Calculated properties

| formula | space group | case | theory | remark | result |
|---|---|---|---|---|---|
| spinel GeFe2O4 | - | +1.6% uniaxial strain along [111] | CHGNet 0.3.0 (machine-learned potential) | - | strain energy 0.870 meV atom⁻¹; σ_uniaxial (tensile > 0) 1.545 GPa |
| CoAuC2Se2 | Pc | -1% biaxial strain in the (001) plane | PET-OMat-S (machine-learned potential) | - | strain energy 2.298 meV atom⁻¹; mean biaxial stress (tension positive) -2.811 GPa |
| LaSi2NbO8 | I-4m2 | +0.75% biaxial strain in the (001) plane | PBE | - | strain energy 0.977 meV atom⁻¹; mean biaxial stress (tension positive) 2.004 GPa |
| NiHI | P63/mmc | -0.75% uniaxial strain along [0001] | PET-OMAD-S (machine-learned potential) | - | strain energy 0.417 meV atom⁻¹; σ_uniaxial (tensile > 0) -1.087 GPa |
| ordered GaTe0.25Se0.5S0.25 | P3m1 | -1.5% biaxial strain in the (0001) plane | PBE+D3(BJ) | - | strain energy 4.071 meV atom⁻¹; mean biaxial stress (tension positive) -1.683 GPa |
| Ge3Si5 | Cmm2 | +1.6% uniaxial strain along [010] | PBEsol | - | strain energy 2.358 meV atom⁻¹; σ_uniaxial (tensile > 0) 2.237 GPa |
| Na3HfF8 | Cmcm | -3% biaxial strain in the (010) plane | PET-OMAD-S (machine-learned potential) | - | strain energy 6.855 meV atom⁻¹; mean biaxial stress (tension positive) -2.489 GPa |
| InAlO3 | R3m | +1.6% uniaxial strain along [0001] | LDA | - | strain energy 2.286 meV atom⁻¹; σ_uniaxial (tensile > 0) 4.311 GPa |
| K2SnCl6 | Fm-3m | +2.4% uniaxial strain along [110], other dimensions held | PW91 | - | strain energy 0.537 meV atom⁻¹; σ_uniaxial (tensile > 0) 0.393 GPa |
| Li3N | P6/mmm | -1% biaxial strain in the (0001) plane | SevenNet-l3i5+D3(BJ) (machine-learned potential) | - | strain energy 1.209 meV atom⁻¹; mean biaxial stress (tension positive) -1.862 GPa |
| RuCo3Si4 | R3 | +1% uniaxial strain along [1-100], other dimensions held | SevenNet-0 (machine-learned potential) | - | strain energy 1.020 meV atom⁻¹; σ_uniaxial (tensile > 0) 2.797 GPa |
| BiSbTe3 | R3m | +1.5% uniaxial strain along [11-20] | PET-MAD-S 1.6+D3(BJ) (machine-learned potential) | - | strain energy 0.922 meV atom⁻¹; σ_uniaxial (tensile > 0) 0.575 GPa |
| ordered Ga0.5Al0.5P | P-4m2 | +0.8% uniaxial strain along [100] | GFN1-xTB (tight binding) | - | strain energy 0.444 meV atom⁻¹; σ_uniaxial (tensile > 0) 0.800 GPa |
| ordered Sn0.125Si0.875 | P-43m | +1% biaxial strain in the (001) plane, other dimensions held | MACE-MPA-0 (machine-learned potential) | - | strain energy 2.513 meV atom⁻¹; mean biaxial stress (tension positive) 1.778 GPa |
| In2GaAs3 | Imm2 | +1% biaxial strain in the (001) plane | SevenNet-l3i5 (machine-learned potential) | - | strain energy 1.287 meV atom⁻¹; mean biaxial stress (tension positive) 0.741 GPa |
| Mg2CdZnO4 | C2/m | -2% biaxial strain in the (100) plane | PBEsol | - | strain energy 8.113 meV atom⁻¹; mean biaxial stress (tension positive) -6.341 GPa |
| ordered W0.75Mo0.25S2 | Imm2 | -1.5% uniaxial strain along [100] | GFN1-xTB (tight binding) | - | strain energy 2.277 meV atom⁻¹; σ_uniaxial (tensile > 0) -2.900 GPa |
| ordered Sn0.5Ge0.5S0.25Se0.75 | R-3m | +2.4% biaxial strain in the (0001) plane, other dimensions held | LDA | - | strain energy 10.83 meV atom⁻¹; mean biaxial stress (tension positive) 3.165 GPa |
| V2W2CN3 | Pmm2 | +2% biaxial strain in the (001) plane | MACE-MPA-0 (machine-learned potential) | - | strain energy 15.14 meV atom⁻¹; mean biaxial stress (tension positive) 12.48 GPa |
| Co3Mn2S2 | R-3m | -4.5% biaxial strain in the (0001) plane, other dimensions held | PET-OMat-S (machine-learned potential) | - | strain energy 36.09 meV atom⁻¹; mean biaxial stress (tension positive) -10.68 GPa |
| Co4GeSi3 | R3 | +2% uniaxial strain along [11-20], other dimensions held | GFN1-xTB (tight binding) | - | strain energy 3.956 meV atom⁻¹; σ_uniaxial (tensile > 0) 5.308 GPa |
| ordered Ta0.25Nb0.75O2 | Cmmm | +1.8% shear strain between [010] and [100] | PET-OMAD-S (machine-learned potential) | - | strain energy 0.450 meV atom⁻¹; shearing stress 0.741 GPa |
| Au5Sb | R32 | -0.8% biaxial strain in the (0001) plane | PBEsol | doubtful | strain energy 0.789 meV atom⁻¹ |
| antifluorite Na2S | Fm-3m | +0.8% biaxial strain in the (001) plane | RPBE | - | strain energy 0.544 meV atom⁻¹; mean biaxial stress (tension positive) 0.435 GPa |
| δ′-NbN | - | +2.4% uniaxial strain along [0001], other dimensions held | PET-MAD-S 1.6 (machine-learned potential) | - | strain energy 11.26 meV atom⁻¹; σ_uniaxial (tensile > 0) 14.26 GPa |
| BaSrZrSnO6 | F-43m | +1% biaxial strain in the (001) plane | PET-MAD-S 1.6 (machine-learned potential) | - | strain energy 3.017 meV atom⁻¹; mean biaxial stress (tension positive) 3.361 GPa |
| rock-salt AgCl | Fm-3m | +3.38% shear strain between [110] and [001] | PET-OMAD-S (machine-learned potential) | - | strain energy 0.348 meV atom⁻¹; shearing stress 0.160 GPa |
| ZrNF | F-43m | +0.5% uniaxial strain along [001] | PBEsol | - | strain energy 0.281 meV atom⁻¹; σ_uniaxial (tensile > 0) 1.984 GPa |
| alarsite (AlAsO4) | - | +4.5% biaxial strain in the (0001) plane | PBEsol | - | strain energy 8.502 meV atom⁻¹; mean biaxial stress (tension positive) 2.310 GPa |
| ordered Hf0.25Ti0.75N | C2/m | +1.5% biaxial strain in the (001) plane | PET-OMat-S (machine-learned potential) | - | strain energy 6.695 meV atom⁻¹; mean biaxial stress (tension positive) 6.891 GPa |
| ordered HgS0.5Se0.5 | P3m1 | +2% uniaxial strain along [0001], other dimensions held | vdW-DF | - | strain energy 2.688 meV atom⁻¹; σ_uniaxial (tensile > 0) 1.434 GPa |
| HfV4C3 | P63/mmc | +1% uniaxial strain along [0001] | PET-MAD-S 1.6 (machine-learned potential) | - | strain energy 1.080 meV atom⁻¹; σ_uniaxial (tensile > 0) 3.096 GPa |